Calculations on monoclinic GeSi10Sn (Cm) with DFT (PBEsol) (remark: doubtful: the gap is so narrow that the bands may be inverted) yield an average electron effective mass of 0.30 m_0.

Calculations on hexagonal B5InN6 (P-62m) (at p = 2 GPa) with r²SCAN+D3(BJ) yield an average electron effective mass of 0.36 m_0.